Simulation summary

rhombohedral CsNbCl6 (R-3m), tungsten dopant on a niobium site, 1 of 4 replaced / vdW-DF / net spin moment of the cell: 1 μB / largest spin moment on one atom: 0.749 μB
PdSiS2Se (C2/m), Bi substituting for Se, 1 in 6 / vdW-DF-C09 / net spin moment of the cell: 0.990 μB / largest spin moment on one atom: 0.169 μB
monoclinic AsNbO4 (P21), neutral interstitial arsenic, 24-atom simulation cell / PBEsol / net spin moment of the cell: 1 μB / largest spin moment on one atom: 0.180 μB
tetragonal In6P2As3Sb (P-4m2), tin dopant on an antimony site, 1 of 4 replaced / HSE06 (remark: doubtful) / net spin moment of the cell: 1 μB